At the PBEsol level, magnesium silicon nitride (#156) (under an applied pressure of 12 GPa) (remark: doubtful) shows a direction-averaged hole mass mh (harmonic mean) of 0.993 mₑ.